First-principles data

When Fr1 P3 Zn4 in P4/mmm is calculated with r2SCAN shifted to the HSE06 gap, the calculated absorption onset relative to the band gap is 1.30 eV, the energy at which direct absorption first reaches 10 per micrometre is 3.03 eV, the direct absorption coefficient at 589 nm is 0.85 per μm and the ideal PCE at 0.5 μm absorber thickness (direct transitions only) is 11.1 %. We ran r2SCAN+U+rVV10 shifted to the HSE06 gap on F6 Mg1 Mo1 in C2/m and found that its calculated absorption onset relative to the band gap is 2.44 eV, its energy at which direct absorption first reaches 10 per micrometre is 5.51 eV, its direct absorption coefficient at 589 nm is 0.00 per μm and its ideal PCE at 0.5 μm absorber thickness (direct transitions only) is 1.1 %. When Na1 O3 Pb1 Rb1 in C2/c is calculated with r2SCAN shifted to the HSE06 gap, the calculated absorption onset relative to the band gap is 0.08 eV, the energy at which direct absorption first reaches 10 per micrometre is 3.54 eV, the direct absorption coefficient at 589 nm is 0.00 per μm and the ideal PCE at 0.5 μm absorber thickness (direct transitions only) is 7.9 %. When sodium tetrathioarsenate (Na3AsS4) in P-42_1c is calculated with r2SCAN shifted to the HSE06 gap, the calculated absorption onset relative to the band gap is 0.91 eV, the energy at which direct absorption first reaches 10 per micrometre is 4.09 eV, the direct absorption coefficient at 589 nm is 0.00 per μm and the ideal PCE at 0.5 μm absorber thickness (direct transitions only) is 1.2 %. When At2 Bi3 Li1 O4 in Amm2 is calculated with r2SCAN shifted to the HSE06 gap with spin–orbit coupling, the calculated absorption onset relative to the band gap is 0.08 eV, the energy at which direct absorption first reaches 10 per micrometre is 2.15 eV, the direct absorption coefficient at 589 nm is 9.5 per μm and the ideal PCE at 0.5 μm absorber thickness (direct transitions only) is 28.2 %. We ran r2SCAN+U shifted to the HSE06 gap on FrMn2O4 in P-1 and found that its calculated absorption onset relative to the band gap is 0.54 eV, its energy at which direct absorption first reaches 10 per micrometre is 3.16 eV, its direct absorption coefficient at 589 nm is 0.46 per μm and its ideal PCE at 0.5 μm absorber thickness (direct transitions only) is 9.5 %. We ran r2SCAN+rVV10 shifted to the HSE06 gap on H2 Hg1 S1 in C2/m and found that its calculated absorption onset relative to the band gap is 0.92 eV, its energy at which direct absorption first reaches 10 per micrometre is 2.57 eV, its direct absorption coefficient at 589 nm is 0.084 per μm and its ideal PCE at 0.5 μm absorber thickness (direct transitions only) is 8.4 %. When w-boron monoarsenide is calculated with r2SCAN shifted to the HSE06 gap, the calculated absorption onset relative to the band gap is 1.79 eV, the energy at which direct absorption first reaches 10 per micrometre is 4.16 eV, the direct absorption coefficient at 589 nm is 0.00 per μm and the ideal PCE at 0.5 μm absorber thickness (direct transitions only) is 0.5 %.